First-principles data

1. clean, distorted cubic TaN(100) surface, surface Ta atom (bonded to 5 N, and to Si of the adsorbate; 0.6 Å below the adsorbate-free surface's top heavy atom) beside reacted SiH2Cl2 (split into ClH2Si (on Ta) and Cl (on Ta)), θ = 0.65 nm⁻²: PBEsol ΔSCF on r2SCAN+rVV10 geometries (remark: its lab check passed, but had no case like this; the thin slab distorts; the surface is metastable, as it has a lower form; the slab is probably too thin, so it may be 0.4 eV off; its calibration, in a metal, may not carry over; other products may be lower) E_B(Ta 4f7/2) (E_F = 0, calibrated to one experimental line) 23.42 eV